{"formula": "Heusler HfPd2Sn", "sg": "Fm-3m, #225", "xc": "BEEF-vdW", "E_f [eV/atom]": -0.66}
{"formula": "ZrRuNiZn", "sg": "Pmmm", "xc": "LDA", "E_f [eV/atom]": -0.43}
{"formula": "monoclinic Sn3Si5", "sg": "Cm, #8", "xc": "LDA", "remark": "doubtful: it includes the strain energy of another functional's geometry", "E_f [eV/atom]": 0.12}
{"formula": "hexagonal ScAuSn", "sg": "P6_3mc, #186", "xc": "WC", "remark": "doubtful: it includes the strain energy of another functional's geometry", "E_f [eV/atom]": -0.78}
{"formula": "tetragonal TiPtPdZn", "sg": "I-4m2, #119", "xc": "r²SCAN", "E_f [eV/atom]": -0.79}
{"formula": "HRhSe2", "sg": "Pmn21", "xc": "LDA", "E_f [eV/atom]": -0.27}
{"formula": "orthorhombic Ge5S3Se2", "sg": "Immm, #71", "xc": "r²SCAN", "remark": "doubtful: it includes the strain energy of another functional's geometry", "E_f [eV/atom]": -0.15}
{"formula": "BaPb2O3", "sg": "C2/c", "xc": "r²SCAN", "E_f [eV/atom]": -1.80}
{"formula": "cubic PtPN", "sg": "P2_13, #198", "xc": "optB86b-vdW", "remark": "doubtful: it includes the strain energy of another functional's geometry", "E_f [eV/atom]": -0.35}
{"formula": "rhombohedral Ni2PdPt3Sb6", "sg": "R-3, #148", "xc": "r²SCAN+rVV10", "E_f [eV/atom]": -0.37}
{"formula": "rhombohedral Bi2PbSnO6", "sg": "R-3, #148", "xc": "BLYP", "E_f [eV/atom]": -1.23}
{"formula": "tetragonal Cs2PdH2", "sg": "I4/mmm, #139", "xc": "r²SCAN", "E_f [eV/atom]": -0.31}
{"formula": "Fe6Ir2RhAu3", "sg": "C2/m", "xc": "PET-OMat-S (machine-learned potential)", "E_f [eV/atom]": 0.07}
{"formula": "monoclinic Na2MoO2S2", "sg": "C2/c, #15", "xc": "r²SCAN", "E_f [eV/atom]": -1.58}
{"formula": "monoclinic LuWN3", "sg": "P2_1/m, #11", "xc": "PET-OMAD-S (machine-learned potential)", "E_f [eV/atom]": -0.89}
{"formula": "cubic MgZr3C", "sg": "Pm-3m, #221", "xc": "PBEsol", "E_f [eV/atom]": -0.38}
{"formula": "InB2As2Sb", "sg": "Imm2", "xc": "HSE06", "remark": "doubtful: it includes the strain energy of another functional's geometry", "E_f [eV/atom]": 0.16}
{"formula": "monoclinic Ba3La3AlGa2Si3", "sg": "C2, #5", "xc": "PET-OMat-S (machine-learned potential)", "E_f [eV/atom]": -0.46}
{"formula": "orthorhombic Ag4Al", "sg": "Immm, #71", "xc": "r²SCAN", "E_f [eV/atom]": -0.02}
{"formula": "rhombohedral PbBi2TiO6", "sg": "R3, #146", "xc": "PBEsol", "E_f [eV/atom]": -1.73}
{"formula": "monoclinic HfPbSi2CGe3", "sg": "Cm, #8", "xc": "r²SCAN", "E_f [eV/atom]": 0.29}
{"formula": "rhombohedral Cu2GeCl6", "sg": "R-3, #148", "xc": "r²SCAN", "remark": "doubtful: it includes the strain energy of another functional's geometry", "E_f [eV/atom]": -0.77}
{"formula": "hexagonal CaAg2Sn3", "sg": "P6/mmm, #191", "xc": "r²SCAN", "E_f [eV/atom]": -0.09}
{"formula": "hexagonal CaAuP", "sg": "P6_3/mmc, #194", "xc": "LDA", "E_f [eV/atom]": -0.98}